{"compound": "TiO(NO₃)₂ (titanyl nitrate)", "space_group": "C2", "method": "r2SCAN+rVV10", "formation energy [eV atom⁻¹]": -1.14}
{"compound": "Ta₄Si₃", "space_group": "Pnma", "method": "DFT-r2SCAN", "formation energy [eV atom⁻¹]": -0.54}
{"compound": "Pt₂Se", "space_group": "Cmcm", "method": "r2SCAN+rVV10", "formation energy [eV atom⁻¹]": -0.09}
{"compound": "SrCu₂F₆", "space_group": "C2/m", "method": "DFT-r2SCAN", "formation energy [eV atom⁻¹]": -2.61}